Calculated properties

Task: estimate the r²SCAN result for Ti replacing Hf in HfZrO₄ (space group Pc) (polar orthorhombic phase, Hf and Zr in alternate (001) planes, charge 0, atom: O with 1 Ti at 1.87 Å, 1 Hf at 2.21 Å and 1 Zr at 2.26 Å, 1.9 Å from the defect).
Answer: ground-state partial charge on oxygen from Bader analysis -1.24 e and change in O Bader charge relative to the perfect crystal 0.08 e

Q: What does r²SCAN give for Nb replacing Si in alpha-quartz SiO₂ (space group P3₂21) (net charge +1 e)?
A: The avg. Bader charge (4 O sites, 1.8 Å from defect center) is -1.31 e, the avg. Bader charge (4 Si sites, 3.3 Å from defect center) is 3.23 e, the avg. Bader charge (2 O sites, 3.5 Å from defect center) is -1.62 e, the avg. Bader charge (4 O sites, 3.6 Å from defect center) is -1.61 e and the Bader effective charge of an individual O atom at a distance of 4.0 Å from the defect center is -1.62 e.

Task: estimate the r²SCAN result for the O-Ge pair (Oᵢ–Ge_Zr) in monoclinic ZrO₂ (space group P2₁/c) (O site (3 × Zr, 2.05–2.16 Å), q = +2).
Answer: Bader effective charge of an individual O atom at a distance of 1.4 Å from the defect center -0.69 e, Bader effective charge of an individual O atom at a distance of 1.8 Å from the defect center -0.69 e, Bader effective charge of an individual O atom at a distance of 2.0 Å from the defect center -1.32 e, Bader effective charge of an individual O atom at a distance of 2.1 Å from the defect center -0.75 e, Bader effective charge of an individual Zr atom at a distance of 2.1 Å from the defect center 2.66 e and Bader effective charge of an individual O atom at a distance of 2.2 Å from the defect center -1.29 e

Q: What does r²SCAN give for the vacancy-Si pair (V_O–Si_Ga) in InGaZnO₄ (space group P2/m) (+1 charge state, Ga and Zn arranged in ordered rows, O site with distances O–Ga 1.88–2.15 Å (×2) and O–Zn 1.97 Å (×2)) (remark: the vacancy's electrons may be shared out unevenly)?
A: The Bader effective charge of an individual O atom at a distance of 3.3 Å from the defect center is -1.29 e, the avg. Bader charge (2 Ga sites, 3.4 Å from defect center) is 1.93 e, the avg. Bader charge (3 O sites, 3.4 Å from defect center) is -1.29 e and the avg. Bader charge (3 O sites, 4.1 Å from defect center) is -1.29 e.